{"formula": "actinium gallium sulfide Ac2Ga2S", "sg": "R-3m, rhombohedral", "xc": "r2SCAN+rVV10", "mean imaginary part of the interband dielectric function from 800 to 2500 nm": 14}
{"formula": "lanthanum gold nitride La3Au2N", "sg": "Cmcm, orthorhombic", "xc": "DFT (r2SCAN)", "mean Bader charge on lanthanum atoms [e]": 1.59, "mean Bader charge on gold atoms [e]": -1.52, "mean Bader charge on nitrogen atoms [e]": -1.73}
{"formula": "TiMoAs4", "sg": "Cm", "xc": "DFT (r2SCAN)", "arsenic 4p occupation number per atom": 3.4, "occupied As 4p band centre relative to EF [eV]": -3.59}
{"formula": "strontium neodymium tantalum oxide Sr2NdTaO6", "sg": "P2_1/c, monoclinic", "xc": "DFT (r2SCAN)", "modulus of the tantalum nuclear quadrupole coupling e²Qq/h [MHz]": 373, "position of the highest-frequency peak in the tantalum NQR spectrum [MHz]": 74.9}
{"formula": "K2LiAsO4", "sg": "C2/m, monoclinic", "xc": "DFT (r2SCAN)", "electron DOS mass mde [m₀]": 0.51, "effective density of states at the conduction band edge at 300 K [cm^-3]": 9.2e+18, "energy offset of the second conduction band from the first [eV]": 1.52, "mh* [m₀]": 14, "valence-band density-of-states effective mass [m₀]": 11, "valence band effective density of states Nv at 300 K [cm^-3]": 9e+20}
{"formula": "Rh5ZnGa4", "sg": "P4/mmm", "xc": "DFT (r2SCAN)", "mean imaginary part of the interband dielectric function from 800 to 2500 nm": 19}
{"formula": "Pb2GeS4", "sg": "P2_1/c, monoclinic", "xc": "r2SCAN + SOC", "spin-splitting energy ΔE (VB) [meV]": 0.00, "spin-splitting coefficient αVB [eV Å]": 0.00, "conduction band spin-splitting energy [meV]": 0.00, "spin-splitting coefficient αCB [eV Å]": 0.00}
{"formula": "C22H36MnN6O12", "sg": "P-1, triclinic", "xc": "r2SCAN+rVV10", "b-axis hole effective mass [m₀]": 11}
{"formula": "Mg2MnAsO6", "sg": "P1, triclinic", "xc": "r2SCAN+U", "average Bader volume of Mg [Å3]": 4.6, "average Bader volume of Mn [Å3]": 8.0, "average Bader volume of As [Å3]": 6.0, "average Bader volume of O [Å3]": 12.5}
{"formula": "C13H14N2O6S", "sg": "P-1", "xc": "hybrid DFT (HSE06)", "calculated energy gap [eV]": 4.35}
{"formula": "intermetallic Ba2ZnIn3Sn4", "sg": "P-4m2, tetragonal", "xc": "DFT (r2SCAN)", "mean imaginary part of the interband dielectric function from 800 to 2500 nm": 26}
{"formula": "Ce3MnBi5", "sg": "P63/mcm", "xc": "r2SCAN+rVV10", "mass per unit volume [g/cm³]": 9.78}